Crystal; Symmetry; Method; Absolute value of eQV_zz/h at the manganese nucleus [MHz]; Frequency of the uppermost Mn NQR line [MHz]
Ir₄MnLa₂Si₃; P-4m2; r²SCAN; 21.0; 6.31